{"formula": "N on Si's site near the interface of pseudomorphic Si0.75Ge0.25 on Si(001)", "case": "depth 2.4 Å in Si₀.₇₅Ge₀.₂₅ from interface 1, 4 Si nearest neighbours", "xc": "HISS", "remark": "one site in one model; shallow levels aren't counted", "energetically favoured charge state with E_F at the top of the Si₀.₇₅Ge₀.₂₅ valence band [e]": 1, "q(E_F = E_CBM), Si₀.₇₅Ge₀.₂₅ [e]": -1}
{"formula": "a Si vacancy near the interface of nitrided SiO2 on Si0.75Ge0.25(110) strained to Si", "case": "8.5 Å into the Si0.75Ge0.25 from interface 1, at a site bonded to 3 Ge + 1 Si", "xc": "hybrid DFT (HSE06)", "remark": "one site in one model; shallow levels aren't counted", "energetically favoured charge state with E_F at the top of the Si₀.₇₅Ge₀.₂₅ valence band [e]": 0.00, "q(E_F = E_CBM), Si₀.₇₅Ge₀.₂₅ [e]": -2}
{"formula": "Si vacancy near the interface in a HfO₂/SiO₂/Si₀.₇₅Ge₀.₂₅(001) stack, Si₀.₇₅Ge₀.₂₅ strained to Si", "case": "Si₀.₇₅Ge₀.₂₅ side of interface 4 (lower (001) face, against SiO₂), 7.3 Å deep, coordinated by 1 Ge + 3 Si", "xc": "HISS", "remark": "one site in one model; shallow levels aren't counted; a nearby site is lower; a lower state of another sort isn't counted; includes a wider rearrangement of the stack; the carrier is trapped on other atoms nearby", "energetically favoured charge state with E_F at the top of the Si₀.₇₅Ge₀.₂₅ valence band [e]": 1, "q(E_F = E_CBM), Si₀.₇₅Ge₀.₂₅ [e]": -2}